We ran PBEsol on a (10-10) thin film of Ag6LaSr2 (about 14 Å thick ({11-20} on the underlying hexagonal axes)) and found that its near-Fermi-level density of states (DOS, window half-width ≈ 0.2 eV) is 0.532 states/eV per atom.

When Ta4CS5 (space group C2/m) is calculated with r2SCAN, the near-Fermi-level density of states (DOS, window half-width ≈ 0.2 eV) is 0.179 states/eV per atom.

We ran r2SCAN on a (001)-oriented monoclinic AuNi6Zn5 surface (space group No. 10) (12.5 Å film) (remark: doubtful: the cells may differ in a second way, such as a distortion that only some of them made, so their differences needn't come from the stated change) and found that its near-Fermi-level density of states (DOS, window half-width ≈ 0.2 eV) is 0.438 states/eV per atom.

We ran WC on cubic AlIrMgRh (space group No. 216) and found that its near-Fermi-level density of states (DOS, window half-width ≈ 0.2 eV) is 0.272 states/eV per atom and its mean Fermi speed is 9.098 10⁵ m/s.

We ran HSE06 on the (001) surface of Rh4Pd (space group Immm) (13.5 Å film) and found that its near-Fermi-level density of states (DOS, window half-width ≈ 0.2 eV) is 1.066 states/eV per atom.

We ran r2SCAN on a (100) film of WCo3 (about 8 Å thick ({0001} on the underlying hexagonal axes), with Ir for the outermost Co) and found that its near-Fermi-level density of states (DOS, window half-width ≈ 0.2 eV) is 0.757 states/eV per atom, its spin polarization near EF is -27.43 % and its maximum atom-resolved spin moment is 1.389 μ_B.

We ran HSE06 on anti-ThCr2Si2-type BiGd2O2 and found that its near-Fermi-level density of states (DOS, window half-width ≈ 0.2 eV) is 0.111 states/eV per atom, its spin polarization near EF is -1.11 % and its maximum atom-resolved spin moment is 6.926 μ_B.

We ran HSE06 on a (10-10)-oriented hexagonal CrRh5 surface (space group No. 189) (16.0 Å film) and found that its near-Fermi-level density of states (DOS, window half-width ≈ 0.2 eV) is 0.887 states/eV per atom.